DFT results

DD-RSH-CAM run on zinc-blende BN, point defect Mn_B finished: Mn–N nearest-neighbour bond length for charge -1 = 1.85 Å, distance of the Mn atom from the lattice site, charge -1 = 0.00 Å
hybrid DFT (HSE06) run on monoclinic ordered Sc0.125Al0.875N (Cm), point defect Mn_Sc, atomically ordered alloy finished: Mn–N nearest-neighbour bond length for charge -1 = 2.04 Å, distance of the Mn atom from the lattice site, charge -1 = 0.07 Å